Calculated properties

compound & symmetry & theory & remark & energy relative to the composition-weighted average of TiSn$_3$S$_4$Te$_4$ and TiSn$_3$S$_4$Se$_4$ in their C2/m forms [meV per atom] \\
\hline
TiSn$_3$S$_4$Te$_2$Se$_2$ & #12 & WC & doubtful: it includes the strain energy of another functional's geometry & -2.568 \\